* BaAgAuSe2 [Cmme, #67]: r²SCAN+SOC ΔHf -1.00 eV/atom
* ordered HfS1.5Se0.5 [Pm, #6]: DFT-LDA ΔHf -1.63 eV/atom
* ordered Mg0.25Hg0.5Zn0.25S [I-42m, #121]: BEEF-vdW ΔHf -0.62 eV/atom
* RuCuAl6 [Fm-3m, #225]: PET-OMAD-S (machine-learned potential) ΔHf -0.21 eV/atom
* LaInTe2 [Amm2, #38]: mBEEF ΔHf -1.22 eV/atom
* Mo8Si3Ge [P422]: r²SCAN-L ΔHf -0.17 eV/atom
* Na2YInI6 [R3]: PET-OMat-S (machine-learned potential) ΔHf -1.29 eV/atom
* Ti2WC2 [R3m, #160]: r²SCAN+SOC ΔHf -0.76 eV/atom
* TaTiSi2 [Pmn21, #31]: rMS-RPBEl (remark: doubtful: it includes the strain energy of another functional's geometry) ΔHf -0.57 eV/atom
* ordered In1.5Al0.5NAs [R3m, #160]: optB88-vdW (remark: doubtful: it includes the strain energy of another functional's geometry) ΔHf -0.04 eV/atom
* ordered CdSe0.5Te0.5 [I-42d, #122]: DFT-LDA ΔHf -0.43 eV/atom
* Ag2GeCdCl6 [R3, #146]: r2SCAN meta-GGA ΔHf -0.90 eV/atom
* Sr2Hf3O8 [C2/m]: SOGGA (remark: doubtful: it includes the strain energy of another functional's geometry) ΔHf -3.41 eV/atom
* LiPS [P21/m, #11]: rVV10 ΔHf -0.77 eV/atom
* Sr4Zn [Pm-3m, #221]: HSE06 hybrid DFT ΔHf 0.02 eV/atom
* ZrNbCr4 [F-43m]: GGA-PBEsol ΔHf -0.04 eV/atom